DFT results

formula & case & theory & remark & shortest C-Hf bond length between adsorbate and surface [Å] & shortest Mg-O bond length between adsorbate and surface [Å] & largest Mg-C bond length change upon adsorption [Å] & largest Δd(C-C) on adsorption [Å] & largest C-H bond length change upon adsorption [Å] \\
\hline
MgCp2 adsorbed on bare monoclinic HfO2(-111) & coverage 0.76 per nm², intact & r2SCAN+rVV10 & partly dissociated, with a bond stretched by over 18% & 2.54 & 1.99 & 1.658 & -0.033 & 0.013 \\